formula; space group; functional; remark; energy of mixing from Mn3Ge and Mn3Si in the Pm-3m structure [meV/atom]
trigonal Mn9SiGe2; #164; vdW-DF-C09; doubtful: it includes the strain energy of another functional's geometry; 33.73